We ran HSE on chlorine at the carbon position paired with vanadium at the silicon position in 4H-SiC (4H polytype, charge +1, spin 3/2, on the quasi-cubic site of C and the quasi-cubic site of Si, about Cs symmetry, nucleus: Si with 4 C at 1.88 to 1.90 Å, 5.62 Å from the atom with the most spin) and found that its spin density integrated over the atom's Voronoi cell is 0.019 electrons, its PAW-sphere s spin population of the atom is 0.009 electrons and its p-orbital spin population in the atom's PAW sphere is 0.007 electrons.
When Ta on Hf's site next to interstitial H in monoclinic HfO2 (space group P21/c) (net spin 0 μB at charge +2 and 1 μB at charge +1, in a metastable form at charge +1) is calculated with HSE (remark: one charge is never the lowest (negative U); the pair isn't bound at some charges; the host also self-traps holes; such values missed their lab check), the luminescence band width at 0 K for capture of a hole by the defect with charge +1 is 0.56 eV.
When the Si(OSiH3)(SiH3)2-H + ClO⁻ reaction in water oxidizing the Si-H bond (cluster model of silicon's native oxide) (3 further explicit waters, etchant at 1 mol/L, multistep oxidation) is calculated with ωB97M-V/SMD//B3LYP-D4 (remark: this method missed its lab check; no saddle was found, so a constrained structure stands in for it; in ωB97M-V/SMD it lies below a neighboring minimum, so is no barrier from that side), the Gibbs free energy change at 25 °C from the separated reactants to transition state 1 (Si-O bond-forming step) is 22.7 kJ/mol.
When the gas-phase protonolysis TS for GeClI3 + HI → GeI4 + HCl (singlet path) is calculated with ωB97X-D3(BJ), the incipient H–Cl bond distance is 1.45 Å and the Mayer bond order of the developing hydrogen–chlorine bond is 0.59.
We ran HSE on Sb_{Zr} in monoclinic ZrO2 (space group No. 14) (net spin 1 μB at charge 0 and 0 μB at charge -1) (remark: one charge is never the lowest (negative U); such barriers missed their lab check, and real ones can be far lower) and found that its classical barrier for electron capture at charge state 0 (configuration-coordinate diagram) is 0.43 eV and its electron capture barrier from Marcus theory (initial charge state 0) is 0.40 eV.
We ran HSE on Ca on Ga's site next to interstitial Li in wurtzite GaN (space group P63mc) (in its lowest form at each charge) (remark: not checked against measurements) and found that its ε(+1/0) − E_VBM at ΔV/V = -1.5% (hydrostatic) is 0.311 eV, its ε(+1/0) − E_VBM at ΔV/V = +1.5% (hydrostatic) is 0.268 eV, its Fermi level above EV at which the stable charge state changes between +1 and 0, with -2% biaxial strain in the (001) plane is 0.249 eV, its Fermi level above EV at which the stable charge state changes between +1 and 0, with +2% biaxial strain in the (001) plane is 0.180 eV, its CTL (+1/0) from the valence band edge at -1% strain, [100] uniaxial loading, most favourable orientation is 0.259 eV and its CTL (+1/0) from the valence band edge at +1% strain, [100] uniaxial loading, most favourable orientation is 0.265 eV.
We ran transition-state theory on r2SCAN+rVV10 on the reaction Si-O + HCl → Si-Cl + H-O of one molecule with one Si-O bond in low-density a-SiO2 (at one 1.63 Å bond picked as typical, with the attacked Si bonded to 4 O, and the leaving O to 2 Si at an angle of 127° to the bond) (remark: not checked against measurements; the glass is a bond-switching model; rough, as the saddle's unstable mode wasn't resolved; no tunnelling or back reaction) and found that its decadic logarithm of the kinetic prefactor in s⁻¹ with the zero-point vibrational term at 25 °C is 10.4, its log10 of the first-order rate constant in s⁻¹ at 400 °C for a molecule adjacent to the bond is -4.4, its log10 per-bond rate (s⁻¹, equilibrated with 1 bar of gas, 400 °C) is -8.2, its decadic logarithm of the kinetic prefactor in s⁻¹ with the zero-point vibrational term at 400 °C is 11.0, its log10 of the first-order rate constant in s⁻¹ at 900 °C for a molecule adjacent to the bond is 2.3 and its log10 per-bond rate (s⁻¹, equilibrated with 1 bar of gas, 900 °C) is -2.4.
When interstitial N next to a vacancy of Lu in Al2Lu (space group Fd-3m) is calculated with RPBE (remark: not checked against measurements), the formation energy relative to the most stable N site in the extreme Al-rich limit, where a native defect has zero formation energy is 0.77 eV, the formation energy relative to the most stable N site in the extreme Lu-rich limit, where a native defect has zero formation energy is 2.75 eV and the formation energy relative to the most stable N site, at the midpoint of the chemical potential range is 1.76 eV.
We ran r²SCAN on diffusion of interstitial zinc in hexagonal MoP (space group No. 187) and found that its net atomic charge of Zn from Bader analysis, lowest-energy state is -0.01 e, its magnetic moment of Zn in the lowest-energy state is 0 μ_B, its relaxation volume Ω_rel of the lowest-energy state is 14.9 Å^3, its minimum Zn-P distance in the ground state is 2.13 Å and its minimum Zn-Mo distance in the ground state is 2.53 Å.
When diffusion of the pair of substitutional Mg and a vacancy on Si sites along the (112)[1-10] symmetric tilt grain boundary in C11b WSi2 is calculated with RPBE (remark: not checked against measurements), the energy barrier to migration along [1-10] is 2.24 eV, the energy barrier to migration along [11-1] is 3.21 eV, the lowest-direction migration energy relative to bulk is 1.46 eV and the migration barrier in the easiest direction minus the bulk's, plus the segregation energy is -0.48 eV.
We ran RPBE on r2SCAN geometries on vacancy-mediated migration of manganese in orthorhombic Mo2C (space group No. 60) (on Mo's site, paired with a vacancy of Mo, axes a < c < b) and found that its transition-state manganese magnetic moment is 2.69 μ_B.
When the transition state of the gas-phase protolysis Cu(hfac)(cod) + HI → Cu(cod)I + Hhfac (singlet path; Hhfac: hexafluoroacetylacetone (enol), cod: 1,5-cyclooctadiene, hfac: hexafluoroacetylacetonate) is calculated with ωB97X-D3(BJ), the distance between the Cu and O atoms of the bond being broken is 2.01 Å, the Cu-O Mayer bond order (breaking bond) is 0.43, the distance between the H and I atoms of the bond being broken is 1.65 Å, the H-I Mayer bond order (breaking bond) is 0.85, the incipient Cu–I bond distance is 2.66 Å and the Mayer bond order of the developing copper–iodine bond is 0.41.